Cl + Se system (two neutral atoms in free space), lowest electronic state found, spin-unrestricted | scalar-relativistic r²SCAN | total spin squared ⟨S²⟩ at an interatomic distance of 1.1 Å 0.76 | total spin squared ⟨S²⟩ at an interatomic distance of 1.2 Å 0.76 | total spin squared ⟨S²⟩ at an interatomic distance of 1.3 Å 0.76 | total spin squared ⟨S²⟩ at an interatomic distance of 1.4 Å 0.76 | total spin squared ⟨S²⟩ at an interatomic distance of 1.5 Å 0.76 | total spin squared ⟨S²⟩ at an interatomic distance of 1.6 Å 0.76
gas-phase ion-pair dissociation e⁻ + (COF)<sub>2</sub> → OCFCO⁺ + F⁻ + e⁻, parent molecule: oxalyl fluoride | CCSD(T)//ωB97X-D3(BJ) (remark: not checked against measurements) | thermochemical threshold at 0 K 10.29 eV
amorphous oxide with a metal composition of In:Ga:Zn = 3:1:1, Ga atom (bonded to 4 O; 3.72 Å from the defect) at an O vacancy holding one H (charge +1; as H on metal; the missing O was bonded to 2 In and 2 Zn; nearest metals Zn at 1.8 Å, In at 2.2 Å, Zn at 2.6 Å, In at 3.1 Å and Ga at 3.1 Å) | r2SCAN (remark: such values missed their lab check; a learned potential made the glass) | ⁷¹Ga C_Q 25.6 MHz | electric field gradient asymmetry parameter 0.74
Si(100)-(2×1), with one H on each dimer atom, B2H6 adsorbed, 1.18 nm² cell | r²SCAN+rVV10 | dipole moment change per cell upon adsorption (positive end outward = positive) 0.00 e Å | ZPE correction to E<sub>ads</sub> 0.03 eV | molar entropy of adsorption (harmonic) at 250 °C and 1 bar -114 J/(mol K)
Ge–H bond rupture by F⁻(aq) in the Ge model cluster GeH(GeH<sub>3</sub>)F–H, 3 further explicit waters, etchant at 1 mol/L, associative path | ωB97M-V/SMD//B3LYP-D4 (remark: this method missed its lab check; a lower path may exist; ωB97M-V's barriers for Ge and SiGe are far above those from measured etch rates) | gas-phase electronic contribution to ΔG‡ at 25 °C 49.5 kJ mol⁻¹ | solvation part of ΔG<sub>act</sub> (continuum model, T = 25 °C) 54.0 kJ mol⁻¹ | zero-point correction to the Gibbs free energy barrier at 25 °C 0.9 kJ mol⁻¹ | thermal enthalpy contribution to ΔG‡ at 25 °C -2.8 kJ mol⁻¹ | −TΔS‡ at 25 °C 61.5 kJ mol⁻¹
Al<sub>5</sub>W (P6<sub>3</sub>22, #182), 0.2 at.% excess W | r²SCAN + transition-state theory with r²SCAN vibrations (remark: this method missed its lab check on diffusion in compounds; a lower path may exist) | Arrhenius activation energy of the c-axis mass-transport diffusion coefficient of Al (not the tracer coefficient) at 300 °C 2.03 eV | log₁₀(D<sub>c</sub> / cm² s⁻¹) for net Al transport at 100 °C (non-tracer) -29.1 | log₁₀(D<sub>c</sub> / cm² s⁻¹) for net Al transport at 300 °C (non-tracer) -19.6 | log₁₀(D<sub>c</sub> / cm² s⁻¹) for net Al transport at 400 °C (non-tracer) -16.9 | pre-exponential factor of the net-transport (non-tracer) diffusion coefficient of Al along the c axis 0.02 cm²/s | ΔV* for Al diffusion ∥ c (net transport, not tracer) 0.93 atomic volumes
perovskite-type SrTiO<sub>3</sub> in which lanthanum replaces 3 of the strontium atoms and aluminum replaces 3 of the titanium atoms in 8 formula units, one quasi-random cell, stress-free, space group P1, pseudocubic axes a ≤ b ≤ c | PBEsol on r²SCAN+rVV10 geometries (remark: this method missed its lab check) | ion-clamped dielectric constant in the a direction 5.53 | relative permittivity at optical frequencies for E ∥ b 5.60 | cc component of the high-frequency dielectric tensor ε<sub>∞</sub> 5.49
h-boron nitride (P63/mmc), B-site Er | DD-RSH-CAM (remark: 4f levels left out) | (0/+) donor level above the valence band 1.28 eV | (0/+) donor level below the conduction band 5.45 eV | (−/0) acceptor level above the valence band 5.87 eV | (−/0) acceptor level below the conduction band 0.86 eV